vdW-DF2 run on Au3PO4 in P-43m finished: electronic density of states near the Fermi level (within about 0.2 eV) = 0.280 states/eV per atom
PBEsol run on rhombohedral Ir3Ge4 in R-3m, #166 finished: electronic density of states near the Fermi level (within about 0.2 eV) = 0.366 states/eV per atom
PBEsol run on tetragonal Ga4Ca5Ge in P4/mmm, #123 finished: volume per atom = 23 Å^3/atom
PET-OMat-S+D3(BJ) (machine-learned potential) run on HfS2Br2 in C2/m, +4.5% biaxial strain in the (001) plane finished: total energy per atom referenced to zero strain = 26.72 meV atom⁻¹, ⟨σ∥⟩ (tension positive) = 3.528 GPa
LDA run on monoclinic Bi2Se2Te in Pm, #6 finished: bulk elastic modulus = 42 GPa
revTPSS run on trigonal Mo2HfSi3C6 in P3m1, #156 finished: calculated bandgap energy = 0.0 eV
SCAN+rVV10 run on monoclinic TiCs2F2Br4 in C2/m, #12 (remark: doubtful: it includes the strain energy of another functional's geometry) finished: E_form = -2.5 eV atom⁻¹
r2SCAN run on rhombohedral Ga6InN4As3 in R3m, #160 finished: calculated bandgap energy = 0.0 eV
r2SCAN run on NaBa2O6At in Fm-3m finished: calculated minimum direct energy gap = 1.600 eV
EAM (force field) run on rhombohedral Al3CoW2 in R-3m, #166 (remark: doubtful: it relaxed to a cell whose proportions differ from the given one's by over 8%; without LO-TO splitting) finished: highest optical phonon frequency at Γ = 469 cm-1
EAM (force field) run on tetragonal Ni3Fe4 in I4/mmm, #139 (remark: doubtful: it relaxed to a cell whose proportions differ from the given one's by over 8%) finished: isotropic shear modulus μ (Hill approximation) = 48.34 GPa, Hill-averaged Young's modulus = 130.0 GPa, elastic stiffness constant C11 = 155.7 GPa, elastic stiffness constant C12 = 130.0 GPa, elastic stiffness constant C13 = 131.1 GPa, elastic stiffness constant C33 = 160.6 GPa
SCAN+rVV10 run on orthorhombic Ga2O2ClBr in Pmm2, #25 (remark: doubtful) finished: hole effective mass (harmonic mean over directions) = 1.280 m_e
PBEsol run on monoclinic Sn3Cd2O8 in C2/m, #12 (remark: doubtful) finished: static relative permittivity = 11
SCAN run on trigonal GeGaPSe in P3m1, #156 finished: calculated bandgap energy = 0.7 eV
RS-DDH run on monoclinic C6H8N2O2 in P21/c, #14, biaxially strained by -1.2% in the (001) plane finished: calculated minimum direct energy gap = 4.552 eV
r2SCAN run on monoclinic NbLu2LiO6 in P21/c, #14, with the lattice vectors of LiLa2NbO6 (remark: doubtful) finished: hole effective mass (harmonic mean over directions) = 3.391 m_e